crystal; space group; case; method; remark; result
amorphous indium gallium zinc oxide with an atomic ratio of In:Ga:Zn = 1:3:2; -; "In atom (bonded to 4 O and 1 H; to 5 O without the defect; 2.07 Å from the defect) at an O vacancy holding one H (charge +1; as H on metal; the missing O was bonded to 1 In, 1 Ga and 1 Zn; nearest metals Zn at 1.8 Å, In at 2.2 Å, Ga at 2.7 Å, Zn at 3.3 Å and Zn at 3.7 Å)"; LAK on r2SCAN geometries; "such values missed their lab check, which had only other elements; a learned potential made the glass; the sign means little, as η is near 1"; quadrupole coupling C_Q of ¹¹⁵In -271 MHz
InGaZnO4; P2/m, #10; O_i-H_i complex, no cation disorder, net spin moment per supercell 1 μB in charge state 0 and 0 μB in charge state -1; DD-r2SCAN; "one charge is never the lowest (negative U); the carrier changes its orbital on the way; such barriers missed their lab check, and real ones can be far lower"; "classical capture barrier from the configuration-coordinate curves (electron capture at charge 0) 0.03 eV; Marcus capture barrier (electron capture at charge 0) 0.06 eV; Marcus capture barrier (hole capture at charge -1) 0.04 eV"
zinc blende AlP; F-43m, #216; point defect Na_i; r2SCAN; -; distance from the Na atom to its nearest neighbour, Al (charge +1) 2.55 Å
alpha-quartz SiO2; P3221, #154; v_Si-As_Si complex, charge 0, spin 1/2, about C1 symmetry, nucleus: As with 4 O at 1.60 to 1.73 Å, part of the defect, 3.85 Å from the atom with the most spin; PBEsol on HSE06 geometries; "the isotropic part lacks core polarization; in a test radical the isotropic part was over 25% off the all-electron value"; "isotropic ⁷⁵As hyperfine coupling a -1.06 MHz; axial ⁷⁵As hyperfine coupling b (A∥ = a + 2b) 0.21 MHz"
the aqueous cleavage of the Y-O bond of Y(OH)2(H2O)-OY(OH)2(H2O) (a cluster model of Y2O3) by acid hydrolysis with H3O⁺; -; 3 further explicit waters, etchant at 1 mol/L, hydrolysis; ωB97M-V/C-PCM//B3LYP-D4; "this method missed its lab check; the metal has fewer neighbors than in many solids, so may react far more easily than its film; the metal may hold too few waters; ωB97M-V's barriers on metals are below measured ones; forms with a further bridge, which can be much lower, were left out"; "Gibbs energy barrier at 25 °C (largest rise from the reactants or any minimum reached first) 91.2 kJ/mol; log10 of the Eyring rate per bond in s⁻¹ (25 °C, 1 mol/L of etchant) -3.2"
the second intermediate in the aqueous cleavage of the Si-Si bond of SiH2(OH)-SiF3 (a cluster model of silicon) by HF; -; "3 further explicit waters, etchant at 1 mol/L, associative path; at this point: with the bond broken and a new group on the center"; ωB97M-V/SMD//B3LYP-D4; -; "intrinsic atomic orbital charge on the central Si 1.46 e; intrinsic atomic orbital charge on the leaving Si 0.98 e; Si-F Wiberg bond order (new bond) 0.61"
ion-pair production in the gas phase (e + TeO2Br2 → TeOBr2⁺ + O⁻ + e); -; -; ωB97M-V//ωB97X-D3(BJ); "not checked against measurements; unsure, as CCSD(T) disagrees"; thermochemical threshold energy at 0 K 10.39 eV
RbAu5; P6/mmm, #191; relaxed using the r2SCAN functional; HSE06; -; "ballistic conductance per area (across the (0001) plane) 0.442 ×10¹⁵ S/m²; ballistic conductance per area (across the (10-10) plane) 0.344 ×10¹⁵ S/m²; ballistic conductance per area (across the (11-20) plane) 0.347 ×10¹⁵ S/m²; ballistic conductance per area (across the (10-11) plane) 0.433 ×10¹⁵ S/m²"
2H-MoS2; -; point defect Ce_Mo, Δμ_i = 0 for all elements, relative to the elemental phases; rev-vdW-DF2 with HSE06 band edges; not checked against measurements; "formation energy with Fermi level in mid gap 0.60 eV; most stable charge with Fermi level in mid gap -2 e"
gaseous InBr3(SMe2); -; name: tribromo(dimethyl sulfide)indium; ωB97X-D3(BJ); -; zero-point energy 2.198 eV
TiN; Fm-3m; under a constant hydrostatic pressure of 8 GPa, in tension along [100], other stresses relaxed, stress and strain counted from the hydrostatic state; RPBE; -; "true tensile stress (at 1% tensile strain) 5.51 GPa; true tensile stress (at 2.5% tensile strain) 12.5 GPa; true tensile stress (at 5% tensile strain) 21.7 GPa; true tensile stress (at 7.5% tensile strain) 28.3 GPa"
a-HfO2 with an OH site density of 6.7 sites/nm²; -; "reaction C6H15OSi* + H* → C6H16OSi at a full inhibitor layer of butyl(dimethylamino)dimethylsilane (bound by SiMe2(nBu)(NMe2) + H* → SiC6H15* + C2H7N; 2.5 per nm²), 1.19 nm² of surface per supercell"; transition-state theory on r2SCAN+rVV10; "this method missed its lab check on layers' densities and losses; crowded by its periodic images; one patch of a glass that a learned potential made; other bonds change too; the loss may only thin the layer"; "log10 of the net rate per site in s⁻¹, ignoring competing reactions (150 °C) 0.9; log10 of the net rate per site in s⁻¹, ignoring competing reactions (250 °C) 4.7; log10 of the net rate per site in s⁻¹, ignoring competing reactions (350 °C) 7.3; log10 of the net rate per site in s⁻¹, ignoring competing reactions (450 °C) 9.1"